Computed values

## bare (111) facet of bixbyite-structured Y2O3, ligand transfer O* + NbCl5 → O-NbCl4* + Cl*, which hands Cl to a top Y atom (originally bonded to 5 O), lateral cell area of 1.94 nm²
HSE06-D3(BJ)//r2SCAN+rVV10 results
remark: not checked against measurements
adsorption energy of the unreacted molecule (negative = exothermic): -4.42 eV

## amorphous ternary oxide containing indium and gallium in a mole ratio of 3 to 1, O atom (bonded to 4 In at 2.07 to 2.38 Å), quenched sample no. 7, free of defects
r2SCAN results
remark: such values missed their lab check; a learned potential made the glass
C_Q (e²qQ/h) of ¹⁷O: -3.89 MHz
electric field gradient asymmetry parameter: 0.59

## hydrogenation of hfac* by H2O2* to hfacH* and OOH* on Cu(111), Hhfac: hexafluoroacetylacetone (enol), hfac: hexafluoroacetylacetonate
harmonic transition-state theory on r2SCAN+rVV10//rev-vdW-DF2 results
remark: the same calculation in rev-vdW-DF2 missed its lab check on barriers
log10 of the site-normalized backward rate constant in s⁻¹ at unit coverages, 300 °C: 13.1

## monoclinic ZrO2 (P21/c), Mn on Zr's site, net spin 1 μB at charge +2 and 2 μB at charge +1
HISS results
remark: the spin is unsure; may be a broken-symmetry spin state
ΔQ (+2/+1): 2.57 amu^½ Å
ΔR_max between charge states +2 and +1: 0.14 Å

## Ru at the coherent interface of Ir(111) with Ru(0001), substituting for Ir 3.3 Å from the interface plane, one solute atom per 0.77 nm², matched at 1:1 surface cells, rotated by 0°, Ru strained by 0.5% and 0.5%
r2SCAN results
remark: not checked against measurements; an idealized interface, with no sites tried inside the Ru
solute segregation energy, referenced to a substitutional site in bulk Ir (negative values favour segregation): 0.05 eV

## orthorhombic (oIII, Pca2_1) ZrO2 with 1.56% of its oxygen sites left vacant without charge compensation, lattice-matched to the (001) plane of the polar phase at +2% biaxial strain, in its own lowest-energy orientation, Zr32O63 supercell
PBEsol results
remark: not checked against measurements
smallest of the three pseudocubic lattice parameters: 4.983 Å
second-longest pseudocubic lattice parameter: 5.152 Å
largest of the three pseudocubic cell lengths: 5.360 Å

## Si-H bond oxidation by H2O2 together with NH3 in water, with the Si(SiH3)2F-H cluster representing silicon, stepwise oxidation mechanism, with 3 additional explicit waters, etchant as a preformed complex at 1 M
ωB97M-V/SMD//B3LYP-D4 results
remark: this method missed its lab check; probably too high, as this functional overestimates saddles with a long O-O bond
gas-phase electronic energy component of the Gibbs free energy of activation at 25 °C: 16.2 kJ/mol
implicit solvation term in ΔG‡ (25 °C): -7.4 kJ/mol
vibrational zero-point term in the activation Gibbs energy at T = 25 °C: 3.6 kJ/mol
thermal enthalpy term ΔH‡_therm of the Gibbs energy of activation at 25 °C: 0.3 kJ/mol
activation entropy term −TΔS‡ at 25 °C: 54.8 kJ/mol

## beta-Ga2O3 (C2/m), Fe on Ga's site next to Ge on Ga's site, charge +1, spin 5/2, on the Ga site with 4 O at a mean 1.84 Å and the Ga site with 6 O at a mean 2.00 Å, about C1 symmetry, nucleus: Ga with 4 O at 1.83 to 1.86 Å, 3.28 Å from the atom with the most spin
r2SCAN on HSE06 geometries results
nuclear quadrupole coupling constant (NQCC) of gallium-69: 13.8 MHz
atomic spin population (Voronoi partitioning): 0.007 electrons

## hexagonal hafnium (P63/mmc), vacancy-assisted Au migration, substitutional on the Hf site, paired with V_Hf
RPBE on r2SCAN geometries results
remark: the same calculation in r2SCAN missed its lab check on differences between solutes
diffusion activation energy at the equilibrium vacancy concentration: 2.86 eV
activation energy for diffusion with a frozen-in vacancy concentration: 0.62 eV

## amorphous HfO2 film on amorphous In3GaZn2O8, Zn atom (bonded to 3 O at 1.81 to 1.94 Å; 2.4 Å from the defect's centre; 1.7 Å into the amorphous In3GaZn2O8 from the interface) at an O vacancy (charge +2; 0.1 Å into the amorphous HfO2 from the interface) in a stack
r2SCAN ΔSCF on HSE06 geometries results
remark: atoms' shifts narrowly missed their lab check; one small model of the interface; includes a wider rearrangement of the stack; atoms move off their sites
Zn 2p core-level shift relative to the same atom in the defect-free structure: 1.27 eV

## SiH2I on the Co-precovered (20.5 atoms nm⁻²), Co/Si-terminated CoSi(100) surface, simulation cell of 1.17 nm² in the surface plane
r2SCAN+rVV10//rev-vdW-DF2 results
remark: the same calculation in rev-vdW-DF2 missed its lab check on clean surfaces; the energy of spin polarization is rev-vdW-DF2's; an adsorbed state may be short-lived; the slab's lower magnetic state isn't used
formation energy E_f with respect to gaseous SiH4, HI and H2: -3.81 eV

## non-crystalline In–Ga–Zn oxide with [In]:[Ga]:[Zn] = 4:1:1, In atom (with a share of the trapped electrons; neighbours O at 2.06, 2.21, 2.25 and 2.29 Å; nearest metal In at 2.87 Å; 1.88 Å from the defect) at an O vacancy (charge 0; the missing O was bonded to 3 In and 1 Zn; nearest metals In at 1.9 Å, In at 2.2 Å, Zn at 2.5 Å, In at 2.6 Å and Ga at 3.2 Å)
LAK on r2SCAN geometries results
remark: such values missed their lab check, which had only other elements; a learned potential made the glass
C_Q (e²qQ/h) of ¹¹⁵In: -298 MHz
electric field gradient asymmetry parameter: 0.41